Simulation summary

According to optB88-vdW//rev-vdW-DF2, the elementary step CH₃NCH* + * → CH₂NCH* + H* on TaSi₂(101̄2) with Si termination (remark: not checked against measurements; the surface itself rearranges) has a reaction energy relative to isolated adsorbed species, without coadsorbate interactions of -0.05 eV.

At the DLPNO-CCSD(T)/CBS//B3LYP-D4 plus ωB97M-V/SMD solvation level, the aqueous reaction H3PO4 + Zr(OH)3(OHf(OH)3) → P(O)(OH)2(OHf(OH)3) + Zr(OH)4 (undissociated molecules at 1 mol/L in pure water, no explicit solvent) (remark: checked against only a few measurements) shows a ΔG of reaction (25 °C) of -15.0 kJ mol⁻¹.

According to r²SCAN+rVV10//rev-vdW-DF2, the ligand dissociation step Ru[C(CH2)3](CO)₂(ad) → Ru(CO)₂(ad) + C(CH2)3(ad) at the (101̄1) face of Ru (tmm: trimethylenemethane) (remark: the same calculation in rev-vdW-DF2 missed its lab check) has an activation energy from the adsorbed reactant of 0.83 eV.

According to transition-state theory on ωB97M-V//PBE0-D3(BJ), the gas-phase reaction Al(iBu)3 + NH3 → Al(iBu)2(NH2) + isobutane (remark: not checked against measurements; the barrier from the reactants' complex may be much higher) has a log10(k_obs/s⁻¹) under pseudo-first-order conditions, 100 Pa co-reactant, 200 °C of 0.0, a log10(k_obs/s⁻¹) under pseudo-first-order conditions, 100 Pa co-reactant, 300 °C of 0.5 and a log10(k_obs/s⁻¹) under pseudo-first-order conditions, 100 Pa co-reactant, 400 °C of 0.8.

At the RPBE level, Ti at the Σ3 (111)[1-10] symmetric tilt grain boundary (coherent twin) in fcc Rh (1.33 solute atoms per nm²) (remark: the same calculation in r2SCAN missed its lab check) shows a min. E_seg, E(most stable segregation site) − E(most stable site in bulk Rh) of -0.08 eV.

According to HSE06, MnP-type zirconium monotelluride (r2SCAN-relaxed structure, b < c < a) has a Fermi velocity averaged over the Fermi surface of 3.65 ×10⁵ m/s.

According to r²SCAN, an In atom (bonded to 5 O; 3.54 Å from the defect) at an O vacancy (charge +2; the missing O was bonded to 1 In and 3 Zn; nearest metals In at 2.0 Å, Zn at 2.0 Å, Zn at 2.3 Å, Zn at 3.1 Å and Zn at 3.2 Å) in a-InGaZnO₄ at a low density of 4.75 g/cm³ (remark: not checked against measurements; a learned potential made the glass; without the cell's charged background, about 0.2 eV higher per unit of positive charge; with the core hole its sign may differ) has an In 1s BE shift (initial state only) vs. mean In BE of the defect-free film of 0.25 eV and an initial-state indium 1s core-electron binding energy minus that of the same atom without the defect of 0.08 eV.

According to HSE06 on r²SCAN+rVV10 geometries, H⁺ attached to O at the 180° (100) DW in polar o-phase ZrO₂ (Pca2_1) (tetragonal mode in phase across the wall, in-register polar layers, +1 charge state, defect position (0.25, 0.75, 0.25) in nonpolar parent cell units, O site of coordination number 3, one defect every 51 Å² of wall, non-crossing wall motion (O within its cation tetrahedron)) (remark: not checked against measurements; depends on the cell's width) has a domain-wall motion barrier without the defect, for the same wall area of 0.210 eV.

According to HSE06 on r²SCAN geometries, a Zn atom (bonded to 3 O; to 4 O without the defect; 2.42 Å from the defect) at an O vacancy (charge 0; the missing O was bonded to 1 Ga and 2 Zn; nearest metals Ga at 1.6 Å, Zn at 1.7 Å, Zn at 2.4 Å, Zn at 2.8 Å and Zn at 2.8 Å) in amorphous Ga-Zn mixed oxide with a molar Ga-to-Zn ratio of 1:5 (remark: such values missed their lab check; a learned potential made the glass) has a ⁶⁷Zn NMR quadrupolar coupling parameter C_Q of 46.6 MHz.

According to LC-ωPBE-D3(BJ)/SMD//B3LYP-D4, the aqueous cleavage of the Si-O bond of SiF3-OH by OH⁻ (with 3 extra explicit water molecules and 1 M etchant, via an associative route other than the lowest route identified) (remark: this method missed its lab check) has an overall free-energy barrier ΔG‡ (25 °C, largest climb from the reactants or any earlier minimum) of 61.1 kJ mol⁻¹.

At the HSE06-D3(BJ)//r²SCAN+rVV10 level, the etch step ClF3(g) → ClF (on 1 N) + 2 F (each on 1 Al) (ClF3 breaking its Cl-F bond) on (101̄0) face of AlN with no preadsorbed species (cell area 0.93 nm²) shows a theoretical electronic band gap of the thin slab prior to the step, with surface states included of 3.89 eV, a highest occupied level of the slab relative to the vacuum level before reaction of -6.34 eV, a slab LUMO energy vs. vacuum before the reaction step of -2.45 eV and a theoretical band gap of the thin slab with adsorbed products, including surface states of 1.83 eV.

At the transition-state theory on HSE06-D3(BJ)//r²SCAN+rVV10 level, the reaction MoCl5 → MoCl4* + Cl* at a full inhibitor layer of (dimethylamino)trimethylsilane (bound by SiMe3(NMe2) + H* → SiC3H9* + C2H7N; 3.0 per nm²), less one molecule per cell, on monoclinic ZrO₂(1̄11), hydroxylated (4.5 bridging OH per nm²) (surface cell area 1.33 nm², p = 10 Pa) (remark: not checked against measurements; other bonds change too; the product can fall back, so it assumes a further step that takes 1 s; with estimated vibrations) shows a lg(r_net / s⁻¹) per site, competing pathways excluded, T = 250 °C of 0.2, a lg(r_net / s⁻¹) per site, competing pathways excluded, T = 400 °C of 0.2 and a lg(r_net / s⁻¹) per site, competing pathways excluded, T = 550 °C of -0.3.